compound & space group & theory & result \\
\hline
TlTe2 & P4/mmm & r²SCAN+rVV10 & net moment 0.00 μB per atom \\
Pb2YPdO6 & Cmmm & DFT (r2SCAN) & density 8.13 g/cm³; energy above competing phases 103 meV/atom; cohesive energy 4.70 eV/atom; states at Fermi level 0.19 per eV per atom \\
LuYSb2 & R-3m & DFT (PBEsol) & phonon-limited resistivity at 300 K along the best direction 17.12 μΩ cm; ratio of the highest to the lowest resistivity by direction 1.00; phonon-limited resistivity at 77 K by Ziman's formula 2.86 μΩ cm; rise of the phonon-limited resistivity with temperature at 300 K 0.36 % per K; Drude lifetime of the electrons at 300 K 35.2 fs; plasma energy in PBEsol 2.85 eV \\
Rb2AuTl & I4/mmm & DFT (r2SCAN) & calculated band gap 0.00 eV \\